Calculated properties

v2-sregTM predicts that the (110) surface plane of barium tin niobium oxide (BaSnNb2O8) (No. 12) (t_film = 10.0 Å) has a calculated band gap of 4.02 eV.
DFT-LDA gives manganese cobalt selenide (MnCo2Se6) (No. 12) an E_form of -0.37 eV/atom.
MACE-MPA-0+D3(BJ) (machine-learned potential) predicts that the point defect Te_In^{0} (site 3 of 3) in indium telluride (InTe) (No. 12) (In-rich limit, 36-atom supercell) has a formation energy of 1.65 eV.
r²SCAN+D3(BJ) gives SnTiHf2S6Se2 (No. 8) an average distance from Ti to its 6 nearest neighbors of 2.484 Å and an average distance from Sn to its 6 nearest neighbors of 2.584 Å.
HSE predicts that the point defect Ag_Mg^{0} (next to 7 Ag, 6 Mg and 1 Sn) in Mg-Ag-Sn compound Mg4Ag3Sn (No. 166) (32-atom supercell, elemental reference states) (remark: doubtful: it includes the strain energy of another functional's geometry) has a formation energy of 0.30 eV.
HSE predicts that the point defect Ge_Sb in francium manganese antimonide (FrMnSb) (No. 129) (1 of 8 replaced) has a ΔE_sub of 1.78 eV.
GGA-PBEsol predicts that VFeP2O8F2 (No. 2) has a maximum local spin moment of 4.042 μ_B.
r²SCAN predicts that the (001) surface plane of V-Cr-Pt compound VCr2Pt8 (No. 71) (t_film = 11.5 Å) has a vacuum work function of 4.95 eV.
GGA-PBEsol predicts that Rb substituting for K in K₂HfTaO₆ (Fm3̄m, No. 225) (substitution level 1/8) has a ΔE_sub of 0.29 eV.
r²SCAN gives the point defect Li_Mg in Mg-Ce-Ni compound MgCeNi4 (No. 216) (1 of 8 replaced) (remark: doubtful: it includes the strain energy of another functional's geometry) a ΔE_sub of 0.26 eV.
HISS gives the (010) surface plane of magnesium cadmium sulfide (MgCdS2) (No. 26) (t_film = 14.1 Å) an ionization energy of 7.39 eV.
rev-vdW-DF2 gives the (101) surface plane of Zr-Au compound Zr8Au (No. 139) (t_film = 11.6 Å) a N(E) within ~0.2 eV of E_F of 1.401 states/eV per atom.